First-principles data

A (100) slab of MgTl₂Cl₄ (space group C2/m, #12) (11.6 Å film) was studied in HISS (remark: doubtful: it includes the strain energy of another functional's geometry), where its surface energy equals 0.09 J/m2.
A (100) slab of SrLa₂Sn₂ (space group P4/mbm, #127) (9.0 Å film) was studied in DFT (r2SCAN), where its surface energy equals 0.93 J/m2.
A (010) slab of HfPtSi₂ (space group Pmn2₁, #31) (11.4 Å film) was studied in DFT (LDA) (remark: doubtful: it includes the strain energy of another functional's geometry), where its surface energy equals 2.00 J/m2.
A (010) slab of La₃Pd₂Sn₄ (space group C2/m, #12) (9.4 Å film) was studied in r²SCAN+SOC (remark: doubtful: it includes the strain energy of another functional's geometry), where its surface energy equals 0.98 J/m2.
A (100) slab of Ba₂Cu₃O₅ (space group Cmmm, #65) (7.9 Å film) was studied in optPBE-vdW (remark: doubtful: it includes the strain energy of another functional's geometry), where its surface energy equals 0.63 J/m2.
A (001) slab of YNiAu (space group P2₁/c, #14) (3.4 Å film) was studied in MACE-MPA-0 (machine-learned potential), where its surface energy equals 1.28 J/m2.
The (110) surface of Zr2Ti3Ni2 (space group C2/m) (14.3 Å film) was studied in r²SCAN+rVV10, where its surface energy equals 2.55 J/m2.
Within DFT (r2SCAN), a (001) slab of Sr₂Sc₂O₅ (space group C2/m, #12) (11.1 Å film) (remark: doubtful: the cells may differ in a second way, such as a distortion that only some of them made, so their differences needn't come from the stated change) is found to have a surface energy of 1.08 J/m2.
Within DFT (LDA), a (112̄0) slab of CaHgBr₂ (space group R3̄m, #166) (4.1 Å film) is found to have a surface energy of 0.26 J/m2.
Within r²SCAN+SOC, the (001) surface of Pd2Au2AgCu2 (space group C2/m) (17.7 Å film) is found to have a surface energy of 1.48 J/m2.
Within PET-MAD-S 1.6 (machine-learned potential), a (112̄0) slab of Cd₂STe (space group R3m, #160) (6.5 Å film) is found to have a surface energy of 0.33 J/m2.
The (110) surface of Co2ZnGe (space group P4/mmm) (4.0 Å film) was studied in MACE-MPA-0 (machine-learned potential), where its surface energy equals 1.26 J/m2.